Computed values

- near-interface trivalent silicon (two Si back bonds, one O back bond), HfO2 on Si(001), 0.6 Å into the Si from interface 2, the lower (001) face of Si against HfO2, total charge 0, reaction: Si-H + H′2 → Si-H′ + HH′: HSE (remark: one path at one site in one model; the reactants have a lower arrangement; this method missed its lab check) energy barrier from the initial state to the transition state 1.69 eV
- an extra Mo atom in hydrogenated amorphous silicon carbonitride (SiCN:H) with 39% H, charge +1, mean over cells: r2SCAN+rVV10 on r2SCAN geometries (remark: not checked against measurements; the glass is a bond-switching model; an electronic state is unsure; a saddle is unconfirmed; a lower path may be missing) Em for migration 10 Å away from the lowest-energy site 2.79 eV
- PhSH adsorbed on Ru(0001), with a full layer of H in fcc hollows, coverage 0.99 per nm², intact: r2SCAN+rVV10 (remark: not checked against measurements) adsorption energy, negative when adsorption is favourable -0.77 eV
- HfZrO4 (space group Pc), vacancy of Zr, net spin 1 μB at charge -3 and 0 μB at charge -4, in a metastable form at charge -4: DD-r2SCAN (remark: one charge is never the lowest (negative U); such barriers missed their lab check, and real ones can be far lower) electron capture barrier Eb (classical, CCD, initial charge state q = -3) 0.94 eV, non-radiative electron-capture barrier by Marcus theory, starting from charge state -3 0.91 eV
- free pair of neutral antimony and osmium atoms, lowest electronic state found, head-on collision, by centre-of-mass energy: scalar-relativistic Hartree-Fock (remark: not checked against measurements) apsis of the collision at 1000 eV 0.754 Å, apsis of the collision at 3000 eV 0.555 Å
- amorphous InGaZnO4 generated with a cooling rate of 270 K/ps, In atom (bonded to 6 O; to 5 O without the defect; 3.51 Å from the defect) at interstitial H (charge -1; as a hydroxyl; nearest metals Zn at 2.2 Å, Zn at 2.3 Å, In at 2.5 Å, In at 2.6 Å and In at 2.7 Å): HSE06 on r2SCAN geometries (remark: such values missed their lab check, which had only other elements; a learned potential made the glass; metals trap two of the electrons, and in HSE06 such forms are almost never as stable as charge +1; includes a lasting rearrangement of the glass) QCC C_Q for In-115 168 MHz
- uncovered (111) face of copper, C atom (bonded to 3 H and C; one of 2 alike) of intact adsorbed acetylacetone (enol), coverage 1.14 per nm²: PBEsol ΔSCF on r2SCAN+rVV10 geometries (remark: its lab check passed, but had no case like this) Fermi-referenced C 1s XPS binding energy calibrated to a single measured peak 284.86 eV
- indium zinc oxide (amorphous, 2 In per 1 Zn), In atom (with a share of the trapped electrons; neighbours O at 2.16, 2.17, 2.31 and 2.36 Å; nearest metal In at 3.04 Å; 2.89 Å from the defect) at interstitial H (charge -1; as a hydroxyl; nearest metals In at 2.3 Å, Zn at 2.3 Å, In at 2.4 Å, In at 2.5 Å and In at 2.9 Å): r²SCAN (remark: not checked against measurements; a learned potential made the glass; it may ionize in a larger cell; metals trap two of the electrons, and in HSE06 such forms are almost never as stable as charge +1; includes a lasting rearrangement of the glass; without the cell's charged background, about 0.2 eV higher per unit of positive charge; with the core hole its sign may differ) initial-state In 1s core-level binding energy shift relative to the In average in the defect-free film 0.18 eV, initial-state chemical shift of the In 1s XPS binding energy from the same atom's defect-free value 0.23 eV